Computed values

According to r2SCAN on HSE06 geometries, the Pt_Si defect in 3C-SiC (F-43m) (3C polytype, charge 0, spin 1, about Cs symmetry, nucleus: C with 4 Si at 1.88 to 1.89 Å, 4.76 Å from the atom with the most spin, mean of 4 alike, the lower in isotropic coupling's size of 2 such) (remark: the ground state is unsure) has a net spin on the atom (in its Voronoi cell) of 0.011 electrons.

According to DD-PBE0 on HSE06 geometries, Ti on Hf's site next to Zr on Hf's site in HfO2 (Pca21) (charge -2, spin 1, about C1 symmetry, nucleus: Hf with 7 O at 2.06 to 2.22 Å, 3.45 Å from the atom with the most spin) (remark: the electron may be partly the host's own) has a net spin on the atom (in its Voronoi cell) of 0.008 electrons.

At the DD-PBE0 on HSE06 geometries level, the (Bi_Si + V_Si) complex in diamond cubic Si (charge -1, spin 1, about C3v symmetry, nucleus: Bi with 3 Si at 2.71 Å, part of the defect, 3.27 Å from the atom with the most spin) shows a net spin on the atom (in its Voronoi cell) of 0.017 electrons.